First-principles data

## Cu2MgPdSc4 in R-3m, Au replacing Pd (Au_Pd), 1 of 4 replaced
r2SCAN-L results
density of states within about 0.4 eV of the Fermi energy: 0.839 states/eV per atom